Computed values

When vacancy-mediated Co diffusion in TiSi$_2$ [No. 70] (starting from Co_Si + V_Si, lowest-energy pair with Co moved to the Ti site, axes a < b < c) is calculated with RPBE on r2SCAN geometries (remark: not checked against measurements; the host rearranges differently round the pair and the lone vacancy), the E$_b$(solute–vacancy), with E$_b$ > 0 for attraction is 0.72 eV.